First-principles data

Compound	Symmetry	System	Functional	Remark	Result
K$_{2}$SeBr$_{6}$	Fm$\bar{3}$m	+2% [111] uniaxial strain, lateral dimensions fixed	r2SCAN	-	energy relative to the unstrained cell 0.921 meV/atom; uniaxial stress, positive in tension 0.511 GPa
ordered Sn$_{0.25}$Si$_{0.75}$O$_{2}$	Immm	ε$_{biax}$ = -3% in the (001) plane, all other strains zero	rigid-ion Morse (force field)	-	energy relative to the unstrained cell 42.45 meV/atom; mean in-plane stress, positive in tension -26.39 GPa
YSc2N3	C2/m	+1.5% biaxial strain in the (001) plane	r2SCAN	-	energy relative to the unstrained cell 7.625 meV/atom; mean in-plane stress, positive in tension 6.367 GPa
NiAuSn$_{8}$	C222	under biaxial strain of +1% in the (001) plane	MACE-MPA-0 (machine-learned potential)	-	energy relative to the unstrained cell 1.342 meV/atom; mean in-plane stress, positive in tension 0.862 GPa
rock-salt CaO	Fm-3m	+3% biaxial strain in the (001) plane	WC	-	energy relative to the unstrained cell 18.29 meV/atom; mean in-plane stress, positive in tension 6.604 GPa
SnMgO$_{2}$	-	nanosheet, uniaxial strain ε$_{xx}$ = +3%, x ∥ shortest lattice vector	PBE	-	energy relative to the unstrained cell 3.083 meV/atom; uniaxial stress, positive in tension 0.903 N/m
TaNb$_{2}$N$_{3}$	Amm2	uniaxial strain ε = -1% along [100]	MACE-MPA-0 (machine-learned potential)	-	energy relative to the unstrained cell 1.486 meV/atom; uniaxial stress, positive in tension -4.356 GPa
Fe$_{2}$CoNi$_{5}$	Pmmm	ε$_{biax}$ = -2.4% in the (100) plane, all other strains zero	SevenNet-0 (machine-learned potential)	-	energy relative to the unstrained cell 14.01 meV/atom; mean in-plane stress, positive in tension -8.430 GPa
ordered Si$_{0.5}$Ge$_{0.5}$	Imm2	under biaxial strain of -0.5% in the (001) plane	PET-OMat-S (machine-learned potential)	-	energy relative to the unstrained cell 0.502 meV/atom; mean in-plane stress, positive in tension -0.683 GPa
ordered Ge$_{0.25}$Si$_{0.75}$O$_{2}$	C2	under biaxial strain of -0.75% in the (001) plane	SevenNet-0+D3(BJ) (machine-learned potential)	-	energy relative to the unstrained cell 0.311 meV/atom; mean in-plane stress, positive in tension -0.467 GPa
MgZnHg6SeSTe6	R3m	-1.5% biaxial strain in the (0001) plane	PBEsol	-	energy relative to the unstrained cell 3.427 meV/atom; mean in-plane stress, positive in tension -1.175 GPa
Pb4SSeTe2	P2/m	+5.4% shear, axes [100] and [010]	PBE	-	energy relative to the unstrained cell 7.642 meV/atom; shear stress 1.423 GPa
HfZrGe$_{2}$O$_{8}$	I$\bar{4}$	uniaxial strain ε = -1.5% along [110]	MACE-MPA-0 (machine-learned potential)	-	energy relative to the unstrained cell 2.066 meV/atom; uniaxial stress, positive in tension -4.052 GPa
YCo5	P6/mmm	-2.25% uniaxial strain along [0001], other dimensions held	PBEsol	doubtful	energy relative to the unstrained cell 7.090 meV/atom
α-Si$_{3}$N$_{4}$	-	uniaxial strain ε = +1.6% along [0001]	GFN1-xTB (tight binding)	-	energy relative to the unstrained cell 2.490 meV/atom; uniaxial stress, positive in tension 4.359 GPa
Pt3Ni3Sn2	P-4m2	-0.8% uniaxial strain along [110]	PBEsol	-	energy relative to the unstrained cell 0.741 meV/atom; uniaxial stress, positive in tension -1.853 GPa
ferroelectric LiNbO$_{3}$	R3c	uniaxial strain ε = -1.5% along [11$\bar{2}$0]	PBE	-	energy relative to the unstrained cell 1.177 meV/atom; uniaxial stress, positive in tension -2.335 GPa
bridgmanite (MgSiO$_{3}$)	Pnma	uniaxial strain ε = +0.75% along [100]	PET-MAD-S 1.6 (machine-learned potential)	-	energy relative to the unstrained cell 0.678 meV/atom; uniaxial stress, positive in tension 3.525 GPa
wolframite-type ZnWO$_{4}$	-	under biaxial strain of -0.5% in the (001) plane	PBE	-	energy relative to the unstrained cell 0.443 meV/atom; mean in-plane stress, positive in tension -0.999 GPa
Fe$_{4}$Ni	Fmmm	under biaxial strain of +2% in the (001) plane	EAM (force field)	-	energy relative to the unstrained cell 8.483 meV/atom; mean in-plane stress, positive in tension 5.573 GPa
CaCdF$_{4}$	R$\bar{3}$m	under biaxial strain of +2.25% in the (10$\bar{1}$0) plane	PBE	-	energy relative to the unstrained cell 4.243 meV/atom; mean in-plane stress, positive in tension 2.429 GPa
MgMnZnN$_{3}$	Cc	under biaxial strain of +2.4% in the (100) plane	PET-OMat-S (machine-learned potential)	-	energy relative to the unstrained cell 9.675 meV/atom; mean in-plane stress, positive in tension 5.381 GPa
perovskite BaSnO$_{3}$	-	under biaxial strain of +1.2% in the (110) plane	PBE	-	energy relative to the unstrained cell 3.448 meV/atom; mean in-plane stress, positive in tension 3.276 GPa
Hg$_{6}$ZnSeTe$_{6}$	R3m	uniaxial strain ε = -1% along [0001]	Stillinger-Weber (force field)	-	energy relative to the unstrained cell 0.524 meV/atom; uniaxial stress, positive in tension -0.521 GPa